monoclinic Y₃SnSe₂ in No. 15
functional: r²SCAN
modulus of rigidity: 44 GPa
E: 109 GPa

cubic titanium monoarsenide in No. 225
functional: r²SCAN
ρ: 5.87 g/cc
energy above the lowest-energy combination of other phases: 99 meV/atom
cohesive energy per atom: 4.74 eV/atom
electronic density of states at the Fermi level N(EF): 0.62 per eV per atom

monoclinic ScAg₅ in No. 12
functional: r²SCAN
ρ: 9.10 g/cc
energy above the lowest-energy combination of other phases: 62 meV/atom
cohesive energy per atom: 3.16 eV/atom
electronic density of states at the Fermi level N(EF): 0.54 per eV per atom

antiperovskite K₃OI
functional: r²SCAN, quasi-harmonic to first order
αV/3 at 300 K (r2SCAN): 29.7 10⁻⁶/K
mode-averaged Grüneisen parameter at 300 K calculated with the r²SCAN functional: 1.42
thermal pressure coefficient αK_T at 300 K calculated with r²SCAN: 1.88 MPa/K

cubic MoIn₄ in No. 229
functional: r²SCAN+rVV10
unscreened plasma frequency along a: 1.21 eV
plasma frequency along the b axis: 1.21 eV
ωp,c: 1.21 eV
highest Drude plasma frequency along any direction: 1.21 eV

rhombohedral Fe₃AlC in No. 166
functional: r²SCAN
ρ: 6.18 g/cc
energy above the lowest-energy combination of other phases: 118 meV/atom
cohesive energy per atom: 5.07 eV/atom
electronic density of states at the Fermi level N(EF): 0.64 per eV per atom

orthorhombic magnesium germanium nitride in No. 33
functional: the Wannier-Mott model (on r²SCAN's masses and permittivity)
remark: by the Wannier-Mott model
calculated electron–hole binding energy counted in the optical gap E_opt: 0.12 eV

InAl3P4 in P-43m
functional: r²SCAN+rVV10
bulk elastic modulus: 86 GPa